Calculated properties

Formula & System & Functional & Remark & Thermochemical threshold at 0 K [eV] \\
\hline
gas-phase dissociative ionization e⁻ + nBuOH → nBu⁺ (rearranged) + OH + 2 e⁻ & parent molecule: 1-butanol & r2SCAN-D4//ωB97X-D3(BJ) & - & 10.78 \\
CF2⁻ + H dissociation channel of electron attachment to an isolated CHF2 molecule & - & B2GP-PLYP-D3(BJ)//ωB97X-D3(BJ) & not checked against measurements & 2.53 \\
electron-induced fragmentation of gas-phase TeCl into Cl⁺, a neutral tellurium atom and 2 outgoing electrons & - & ωB97M-V//ωB97X-D3(BJ) & not checked against measurements & 15.64 \\
OH⁻ + FeO fragmentation channel in DEA to gaseous FeO(OH) & - & PBE0-D3(BJ)//ωB97X-D3(BJ) & not checked against measurements; a ground state's spin is unsure & 2.18 \\
the gas-phase dissociative ionization e⁻ + TiH3Cl → TiH2Cl + H⁺ + 2 e⁻ & - & ωB97M-V//ωB97X-D3(BJ) & not checked against measurements & 15.66 \\
dissociative electron attachment to gas-phase PbCl producing Pb⁻ and Cl & - & B2GP-PLYP-D3(BJ)//ωB97X-D3(BJ) & not checked against measurements & 2.85 \\
the gas-phase dissociative electron attachment e⁻ + ZnBr2 → ZnBr⁻ + Br & - & r2SCAN-D4//ωB97X-D3(BJ) & not checked against measurements & 1.71 \\
the gas-phase dissociative ionization e⁻ + EtPO3H2 → CH3CHP(O)(OH)2 + H⁺ + 2 e⁻ & parent molecule: ethylphosphonic acid & B2GP-PLYP-D3(BJ)//ωB97X-D3(BJ) & not checked against measurements & 17.70 \\